Calculated properties

r2SCAN meta-GGA run on La₃Pt₄Zn₇ (C2/m, no. 12) finished: permittivity at 633 nm (ε1) = -8.7, permittivity at 633 nm (ε2) = 18
r2SCAN meta-GGA run on TaNb₁₂Rh₃ (Pmmm, no. 47) finished: permittivity at 633 nm (ε1) = -7.3, permittivity at 633 nm (ε2) = 39
r2SCAN meta-GGA run on YSn5 (Pmmn) finished: permittivity at 633 nm (ε1) = -22, permittivity at 633 nm (ε2) = 39
r2SCAN meta-GGA run on Ca₃PdIn₃Sn₂ (P6̄2m, no. 189) finished: permittivity at 633 nm (ε1) = -5.1, permittivity at 633 nm (ε2) = 27
r2SCAN meta-GGA run on Fe₂IrPt (P4/mmm, no. 123) finished: permittivity at 633 nm (ε1) = 6.3, permittivity at 633 nm (ε2) = 41
r2SCAN meta-GGA run on ordered Ba₀.₇₅Ca₀.₂₅Mg (P4/mmm, no. 123) finished: permittivity at 633 nm (ε1) = -3.3, permittivity at 633 nm (ε2) = 13
r2SCAN meta-GGA run on Mg₅Ag₄Sn (P4/mmm, no. 123) finished: permittivity at 633 nm (ε1) = -24, permittivity at 633 nm (ε2) = 16
r2SCAN meta-GGA run on Ca₂Cu₃AgAl₄ (P4̄m2, no. 115) finished: permittivity at 633 nm (ε1) = -14, permittivity at 633 nm (ε2) = 12
r2SCAN meta-GGA run on LaPd₄Bi (F4̄3m, no. 216) finished: permittivity at 633 nm (ε1) = 3.2, permittivity at 633 nm (ε2) = 20
r2SCAN meta-GGA run on BaIrAl3 (Imma) finished: permittivity at 633 nm (ε1) = 8.6, permittivity at 633 nm (ε2) = 18
r2SCAN meta-GGA run on OsGe₂ (C2/m, no. 12) finished: permittivity at 633 nm (ε1) = 22, permittivity at 633 nm (ε2) = 9.1
r2SCAN meta-GGA run on Ir₂ZrIn (Pmmm, no. 47) finished: permittivity at 633 nm (ε1) = 11, permittivity at 633 nm (ε2) = 21
r2SCAN meta-GGA run on TaRhZn (P6₃/mmc, no. 194) finished: permittivity at 633 nm (ε1) = -0.73, permittivity at 633 nm (ε2) = 23
r2SCAN meta-GGA run on SrAu₃Al₄ (P4/mmm, no. 123) finished: permittivity at 633 nm (ε1) = -12, permittivity at 633 nm (ε2) = 9.6
r2SCAN meta-GGA run on AgIn₂Ga (P4/mmm, no. 123) finished: permittivity at 633 nm (ε1) = -39, permittivity at 633 nm (ε2) = 22
r2SCAN meta-GGA run on MnFe₃ (P6̄m2, no. 187) finished: permittivity at 633 nm (ε1) = -1.5, permittivity at 633 nm (ε2) = 19
r2SCAN meta-GGA run on ordered Mg₃In₁.₅Al₀.₅ (P3̄m1, no. 164) finished: permittivity at 633 nm (ε1) = -32, permittivity at 633 nm (ε2) = 14
r2SCAN meta-GGA run on Mg₃Ga₂Al₂ (Immm, no. 71) finished: permittivity at 633 nm (ε1) = -28, permittivity at 633 nm (ε2) = 28
r2SCAN meta-GGA run on La₅NiZn₂ (Pbam, no. 55) finished: permittivity at 633 nm (ε1) = -5.9, permittivity at 633 nm (ε2) = 21
r2SCAN meta-GGA run on NaCu₄As₂ (R3̄m, no. 166) finished: permittivity at 633 nm (ε1) = 8.9, permittivity at 633 nm (ε2) = 8.5
r2SCAN meta-GGA run on SrMnN3 (Cmcm) finished: permittivity at 633 nm (ε1) = 2.7, permittivity at 633 nm (ε2) = 15
r2SCAN meta-GGA run on Y2MgCu3Ge4 (P-4m2) finished: permittivity at 633 nm (ε1) = 1.3, permittivity at 633 nm (ε2) = 22
r2SCAN meta-GGA run on Sc₅BeAl₄ (P4/mmm, no. 123) finished: permittivity at 633 nm (ε1) = 1.9, permittivity at 633 nm (ε2) = 26
r2SCAN meta-GGA run on Ta6NbGa (Pm-3) finished: permittivity at 633 nm (ε1) = -6.0, permittivity at 633 nm (ε2) = 25
r2SCAN meta-GGA run on SrHg3 (P63/mmc) finished: permittivity at 633 nm (ε1) = -6.1, permittivity at 633 nm (ε2) = 9.8
r2SCAN+rVV10 run on Sc₃Sb₂Te (Immm, no. 71) finished: permittivity at 633 nm (ε1) = 8.4, permittivity at 633 nm (ε2) = 10
r2SCAN meta-GGA run on Pd5Ga2Al (Pbam) finished: permittivity at 633 nm (ε1) = -7.4, permittivity at 633 nm (ε2) = 17
r2SCAN meta-GGA run on Ca5InGa4 (P4/mmm) finished: permittivity at 633 nm (ε1) = -12, permittivity at 633 nm (ε2) = 12
r2SCAN meta-GGA run on Hf₄InSnC₂ (P6̄m2, no. 187) finished: permittivity at 633 nm (ε1) = 0.78, permittivity at 633 nm (ε2) = 16
r2SCAN meta-GGA run on Y₃PdAl₃Sn₂ (P6̄2m, no. 189) finished: permittivity at 633 nm (ε1) = 4.5, permittivity at 633 nm (ε2) = 19
r2SCAN meta-GGA run on Nb3V2Mo3 (Immm) finished: permittivity at 633 nm (ε1) = -5.8, permittivity at 633 nm (ε2) = 28
r2SCAN meta-GGA run on MgPd₄In₃ (I4/mmm, no. 139) finished: permittivity at 633 nm (ε1) = -6.4, permittivity at 633 nm (ε2) = 3.2